Relaxed structures from a DFT study of the ligand transfer F* + HCl → Cl* + HF, which hands Cl to a top La atom (originally bonded to 9 F) on LaF3(0001)

They can include metastable forms and reference structures, such as a clean host or a free molecule. Learned potentials proposed many of the starting structures, and made any amorphous part.

A slab (ClF81HLa27), relaxed in r2SCAN+rVV10 with the first 24 atoms held:
110
Lattice="12.3864 0 0 6.1932 10.727 0 0 0 25" pbc="T T F"
F 9.851 0.834 6.003
F 6.738 0.966 6.004
F 1.99 1.778 6.003
F 3.66 4.408 6.004
F 12.938 4.535 6
F 8.18 5.353 6.004
F 9.845 7.982 6
F 6.738 8.114 6.003
F 14.376 8.937 6
F 10.323 3.577 6.57
F 16.513 7.152 6.57
F 10.322 10.725 6.57
F 0 0 7.025
F 6.193 3.575 7.031
F 12.386 7.151 7.018
La 8.314 2.275 7.205
La 4.007 2.389 7.205
La 12.455 2.486 7.204
La 14.505 5.848 7.205
La 10.198 5.968 7.205
La 6.259 6.062 7.205
La 8.312 9.424 7.204
La 16.392 9.543 7.204
La 12.455 9.638 7.205
F 14.447 3.573 8.016
F 8.259 7.157 8.01
F 14.454 10.723 8.009
F 2.273 0.896 8.407
F 5.844 1.159 8.419
F 10.468 1.521 8.403
F 8.463 4.474 8.431
F 12.022 4.721 8.414
F 4.278 5.091 8.403
F 14.667 8.056 8.406
F 5.843 8.312 8.412
F 10.465 8.674 8.41
F 8.136 2.111 9.612
F 12.648 2.344 9.612
F 3.974 2.621 9.606
F 14.296 5.724 9.586
F 6.486 5.977 9.606
F 10.179 6.214 9.604
F 8.105 9.309 9.635
F 12.677 9.526 9.603
F 16.403 9.789 9.61
F 4.147 0.006 10.358
F 10.301 3.586 10.395
F 4.132 7.141 10.359
La 2.121 1.203 10.837
La 10.292 1.228 10.827
F 6.192 3.569 10.806
La 12.376 4.724 10.833
La 4.091 4.786 10.816
La 6.181 8.284 10.844
La 10.29 8.377 10.834
La 14.495 8.352 10.825
La 6.208 1.143 10.855
La 8.28 4.799 10.874
F 12.382 7.153 10.883
F 6.204 10.717 10.979
F 14.436 3.567 11.241
F 8.264 7.171 11.305
F 14.467 10.711 11.294
F 14.609 6.175 12.022
F 4.273 2.105 12.083
F 12.08 2.468 12.071
F 8.375 2.607 12.082
F 10.426 5.704 12.053
F 5.931 5.951 12.061
F 16.602 9.218 12.064
F 12.092 9.583 12.055
F 8.544 9.795 12.117
F 10.184 0.887 13.235
F 1.897 1.531 13.249
F 3.811 4.452 13.177
F 6.567 1.08 13.303
F 12.653 4.833 13.276
F 8.155 5.125 13.325
F 10.272 8.077 13.292
F 6.558 8.372 13.261
F 14.234 8.507 13.257
F 10.268 3.548 13.704
F 4.164 7.123 13.668
F 4.19 0.087 13.827
F 6.209 3.599 14.378
La 10.32 5.835 14.445
La 14.572 5.994 14.433
La 8.342 2.291 14.487
La 4.011 2.41 14.486
La 12.272 2.456 14.474
La 6.151 6.072 14.519
La 16.528 9.402 14.461
La 8.42 9.582 14.512
La 12.326 9.557 14.454
F 6.223 10.724 14.69
F 12.393 7.129 14.803
F 14.506 10.61 14.971
F 14.362 3.606 15.058
F 8.34 7.169 15.062
F 4.162 5.166 15.561
F 2.497 0.914 15.675
F 10.363 1.682 15.666
F 11.776 4.467 15.695
F 15.011 7.954 15.672
F 5.689 8.129 15.687
F 10.409 8.972 15.714
F 8.803 4.323 15.821
Cl 5.97 1.214 16.297
H 7.756 4.854 16.53
F 6.9 5.289 16.79

A slab (ClF81HLa27), relaxed in r2SCAN+rVV10 with the first 24 atoms held:
110
Lattice="12.3864 0 0 6.1932 10.727 0 0 0 25" pbc="T T F"
F 9.851 0.834 6.003
F 6.738 0.966 6.004
F 1.99 1.778 6.003
F 3.66 4.408 6.004
F 12.938 4.535 6
F 8.18 5.353 6.004
F 9.845 7.982 6
F 6.738 8.114 6.003
F 14.376 8.937 6
F 10.323 3.577 6.57
F 16.513 7.152 6.57
F 10.322 10.725 6.57
F 0 0 7.025
F 6.193 3.575 7.031
F 12.386 7.151 7.018
La 8.314 2.275 7.205
La 4.007 2.389 7.205
La 12.455 2.486 7.204
La 14.505 5.848 7.205
La 10.198 5.968 7.205
La 6.259 6.062 7.205
La 8.312 9.424 7.204
La 16.392 9.543 7.204
La 12.455 9.638 7.205
F 14.445 3.575 8.012
F 8.26 7.155 8.005
F 14.453 10.722 8.006
F 2.258 0.889 8.403
F 5.841 1.163 8.424
F 10.475 1.504 8.392
F 8.456 4.475 8.397
F 12.026 4.73 8.421
F 4.284 5.08 8.395
F 14.66 8.054 8.408
F 5.846 8.328 8.43
F 10.466 8.671 8.418
F 8.17 2.113 9.6
F 12.635 2.361 9.613
F 3.935 2.587 9.598
F 14.32 5.729 9.602
F 6.483 6.017 9.604
F 10.161 6.196 9.606
F 8.133 9.3 9.645
F 12.659 9.538 9.605
F 16.371 9.764 9.63
F 4.14 0.007 10.438
F 10.304 3.584 10.403
F 4.144 7.135 10.389
F 6.19 3.574 10.596
La 2.097 1.2 10.825
La 10.285 1.221 10.806
La 12.38 4.723 10.846
La 4.091 4.763 10.795
La 8.272 4.789 10.802
F 12.388 7.147 10.811
La 10.288 8.365 10.845
La 14.494 8.354 10.827
La 6.217 1.161 10.855
La 6.197 8.279 10.884
F 6.182 10.707 10.856
F 14.427 3.582 11.182
F 14.452 10.697 11.232
F 8.272 7.162 11.274
F 4.367 2.194 12.083
F 12.037 2.423 12.092
F 8.269 2.646 12.066
F 10.506 5.721 12.07
F 5.901 5.864 12.077
F 14.612 6.247 12.072
F 16.651 9.15 12.135
F 12.091 9.507 12.076
F 8.445 9.814 12.146
F 9.866 0.812 13.145
F 1.987 1.82 13.156
F 3.701 4.505 13.154
F 8.238 5.218 13.16
F 6.611 0.943 13.292
F 12.69 4.787 13.33
F 10.22 8.085 13.332
F 14.295 8.533 13.333
F 6.647 8.14 13.35
F 10.251 3.465 13.765
F 4.096 0.136 13.895
F 12.388 0.057 13.954
F 6.199 3.482 14.025
F 4.352 7.134 14.012
La 8.306 2.23 14.474
La 12.374 2.446 14.494
La 3.947 2.496 14.479
La 6.33 5.822 14.5
La 10.29 5.782 14.457
La 14.637 6.061 14.464
La 8.311 9.542 14.543
La 16.5 9.545 14.503
La 12.246 9.554 14.465
F 12.395 7.108 14.805
F 8.352 7.127 15.147
F 14.42 10.571 15.116
F 14.342 3.735 15.182
F 2.056 1.018 15.547
F 10.486 1.331 15.541
F 8.353 4.393 15.532
F 4.353 4.826 15.521
F 11.621 4.387 15.767
F 15.096 7.957 15.774
F 10.352 9.029 15.759
F 6.115 9.066 15.914
Cl 5.897 1.324 16.277
H 6.057 7.876 16.513
F 5.984 6.894 16.728

A slab (ClF80La27), relaxed in r2SCAN+rVV10 with the first 24 atoms held:
108
Lattice="12.3864 0 0 6.1932 10.727 0 0 0 25" pbc="T T F"
F 9.851 0.834 6.003
F 6.738 0.966 6.004
F 1.99 1.778 6.003
F 3.66 4.408 6.004
F 12.938 4.535 6
F 8.18 5.353 6.004
F 9.845 7.982 6
F 6.738 8.114 6.003
F 14.376 8.937 6
F 10.323 3.577 6.57
F 16.513 7.152 6.57
F 10.322 10.725 6.57
F 0 0 7.025
F 6.193 3.575 7.031
F 12.386 7.151 7.018
La 8.314 2.275 7.205
La 4.007 2.389 7.205
La 12.455 2.486 7.204
La 14.505 5.848 7.205
La 10.198 5.968 7.205
La 6.259 6.062 7.205
La 8.312 9.424 7.204
La 16.392 9.543 7.204
La 12.455 9.638 7.205
F 14.446 3.57 8.011
F 8.255 7.158 8.012
F 14.457 10.725 8.006
F 2.278 0.895 8.407
F 5.845 1.167 8.422
F 10.466 1.522 8.411
F 8.454 4.473 8.407
F 12.024 4.725 8.418
F 4.281 5.084 8.398
F 14.661 8.055 8.409
F 5.836 8.311 8.414
F 10.469 8.671 8.417
F 8.14 2.121 9.617
F 12.649 2.338 9.611
F 3.967 2.613 9.607
F 14.32 5.702 9.586
F 6.469 5.977 9.606
F 10.153 6.197 9.598
F 8.098 9.324 9.63
F 12.686 9.563 9.605
F 16.398 9.788 9.619
F 10.311 3.588 10.402
F 16.506 7.14 10.371
F 10.347 10.724 10.387
La 2.118 1.195 10.833
La 10.291 1.23 10.844
F 6.186 3.571 10.77
La 12.387 4.729 10.842
La 4.082 4.78 10.807
La 8.284 4.792 10.827
F 12.384 7.157 10.767
La 6.172 8.287 10.843
La 10.285 8.361 10.84
La 14.485 8.362 10.828
La 6.212 1.148 10.862
F 6.195 10.717 10.982
F 14.432 3.554 11.229
F 8.25 7.176 11.253
F 14.473 10.716 11.303
F 14.55 6.194 12.028
F 4.279 2.109 12.087
F 12.069 2.457 12.074
F 8.359 2.623 12.09
F 10.489 5.754 12.056
F 5.89 5.945 12.076
F 16.611 9.208 12.08
F 12.113 9.517 12.065
F 8.518 9.8 12.113
F 3.7 4.433 13.159
F 8.168 5.28 13.176
F 10.198 0.888 13.276
F 6.61 1.019 13.298
F 1.885 1.526 13.269
F 12.687 4.762 13.294
F 10.196 8.088 13.299
F 6.555 8.351 13.281
F 14.282 8.528 13.279
F 10.229 3.578 13.69
F 4.178 7.064 13.695
F 4.209 0.092 13.822
F 6.173 3.578 14.176
La 14.571 5.963 14.436
La 8.316 2.316 14.513
La 3.983 2.424 14.484
La 12.233 2.47 14.474
La 10.243 5.849 14.459
La 6.229 6.018 14.491
La 16.528 9.35 14.47
La 8.428 9.605 14.505
La 12.349 9.559 14.459
F 12.384 7.116 14.724
F 6.201 10.712 14.746
F 14.529 10.594 15.031
F 14.333 3.604 15.127
F 8.305 7.222 15.121
F 4.27 5.045 15.542
F 8.422 4.491 15.561
F 2.522 0.903 15.694
F 10.333 1.796 15.71
F 11.688 4.481 15.705
F 15.004 7.9 15.694
F 5.655 8.016 15.711
F 10.433 8.977 15.713
Cl 5.976 1.285 16.286
